Simulation summary

LDA on r2SCAN+rVV10 geometries predicts that a short-circuited IrO₂(101)/AlN(0001)/IrO₂(101) capacitor with a wurtzite film and O-terminated electrodes (d = 8 cation planes, rutile IrO₂ strained to be commensurate with the film, one domain) (remark: the same calculation in HSE06 missed its lab check; an electrode reconstructed; an interface reacted) has an electron Schottky barrier height with polarization pointing away from the interface of 2.95 eV, a φ_Bn at the interface where P points from the film into the electrode of 2.62 eV, a p-type SBH (polarization away from the interface) of 1.35 eV and a hole barrier height for polarization directed toward the interface of 1.68 eV.
r2SCAN+rVV10//rev-vdW-DF2 predicts that H2O2 adsorbed on Ir(111) (remark: the same calculation in rev-vdW-DF2 missed its lab check) has an E_ad (negative = bound) of -0.84 eV and an energy of formation from H₂O(g) and H₂(g) of 2.79 eV.
HSE06 on r2SCAN+rVV10 geometries gives tetragonal (P42/nmc) HfO2 with Gd on 6.25% of the cation sites and compensating vacancies on 1.56% of the O sites (stress-free, one quasi-random Hf30Gd2O63 cell) (remark: not checked against measurements; 4f levels left out) a calculated electronic band gap (counting any defect levels) of 6.14 eV.
PBEsol ΔSCF on r2SCAN+rVV10 geometries predicts that a C atom (in C6H15O3Si; bonded to 3 H and C; one of 3 alike) of reacted Si(OEt)4 (split into C6H15O3Si (on O) and C2H5O (on Si)) on dried amorphous SiO2, with strained, exposed Si and 1.4 free OH per nm² (coverage 0.69 per nm²) (remark: its lab check passed, but had no case like this; one small patch, and a learned potential made the glass; the surface is metastable, as it has a lower form; other products may be lower) has a binding energy E_b of the carbon 1s level with respect to the vacuum level of the surface without adsorbates (calibrated to one measured line) of 290.64 eV.
rev-vdW-DF2 predicts that the reaction Rh(CH2CHCHCH2)Cp(g) + 1/2 CH3OH(g) → Rh(s) + CH2CHCHCH2(g) + 1/2 HCHO(g) + 5/2 C2H2(g) + 1/2 H2(g) (remark: this method missed its lab check, putting depositions too far uphill) has a ΔE_rxn (electronic) of 5.71 eV, a Gibbs free energy of reaction at 200 °C and 1 bar partial pressure of each gas of 2.94 eV, a Gibbs free energy of reaction at 300 °C and 1 bar partial pressure of each gas of 2.44 eV and a Gibbs free energy of reaction at 400 °C and 1 bar partial pressure of each gas of 1.93 eV.
RPBE//rev-vdW-DF2 gives the reaction MoH(CO)2* → Mo(CO)2* + H* on Mo(110) (remark: this method puts whole depositions too far uphill) a ΔE of reaction with adsorbates at infinite separation of 0.04 eV.
r2SCAN meta-GGA predicts that a Zn atom (bonded to 3 O; to 4 O without the defect; 2.79 Å from the defect) at an O vacancy holding one H (charge -1; as H on metal; the missing O was bonded to 1 In and 2 Zn; nearest metals Zn at 1.9 Å, In at 2.4 Å, Zn at 2.8 Å, Ga at 3.2 Å and Ga at 3.4 Å) in low-density amorphous InGaZnO₄ (5.24 g/cm³) (remark: such values missed their lab check; a learned potential made the glass; metals trap two of the electrons, and in HSE06 such forms are almost never as stable as charge +1) has a ⁶⁷Zn NQCC (C_Q) of 52.1 MHz and a η (EFG) of 0.11.
RPBE//PBE0-D3(BJ) predicts that the gas-phase reaction NiI2 → NiI + I (remark: not checked against measurements; spin-orbit coupling is treated only roughly) has a reaction enthalpy at 298 K of 243.6 kJ/mol.